First-principles data

DFT (r2SCAN) run on K3TiO3(NH2) (space group P-1) finished: m*_DOS (electrons) = 0.56 m0, effective density of states for electrons at T = 300 K = 1.1e+19 cm^-3, CB1–CB2 separation = 0.78 eV, hole mass = 44 m0, mdh* = 27 m0, effective density of states in the valence band at 300 K = 3.6e+21 cm^-3
DFT (r2SCAN) run on Ag2ZnS4C4N4 (space group C2/c) finished: m*_DOS (electrons) = 1.9 m0, effective density of states for electrons at T = 300 K = 6.5e+19 cm^-3, CB1–CB2 separation = 0.44 eV, hole mass = 7.2 m0, mdh* = 7.9 m0, effective density of states in the valence band at 300 K = 5.6e+20 cm^-3
r2SCAN+rVV10 run on C16H32CuN14O6 (space group P-1) finished: m*_DOS (electrons) = 13 m0, effective density of states for electrons at T = 300 K = 1.2e+21 cm^-3, separation between the lowest conduction band and the next one of the same spin = 0.69 eV, E_CBM(opposite spin) − E_CBM = 0.71 eV, mdh* = 14 m0, effective density of states in the valence band at 300 K = 1.3e+21 cm^-3
r2SCAN+rVV10 run on C16H13NO4S (space group P-1) finished: m*_DOS (electrons) = 4.5 m0, effective density of states for electrons at T = 300 K = 2.4e+20 cm^-3, CB1–CB2 separation = 0.33 eV, hole mass = 9.0 m0, mdh* = 6.3 m0, effective density of states in the valence band at 300 K = 4e+20 cm^-3